Simulation summary

Compound  Symmetry  System  Method  net spin within the atom's Voronoi cell [electrons]
monoclinic HfO2  P21/c  Si on Hf's site next to W on Hf's site, charge +1, spin 1/2, about C1 symmetry, nucleus: Hf with 7 O at 2.07 to 2.24 Å, 3.47 Å from the atom with the most spin  r²SCAN on HSE06 geometries  0.004
beta-Ga<sub>2</sub>O<sub>3</sub>  -  Si replacing Ga complexed with Li replacing Ga, charge 0, spin 1/2, on the Ga site with 4 O at a mean 1.84 Å and the Ga site with 4 O at a mean 1.84 Å, about C1 symmetry, nucleus: Si with 4 O at 1.60 to 1.67 Å, part of the defect, 4.64 Å from the atom with the most spin  DD-PBE0 on HSE06 geometries  0.000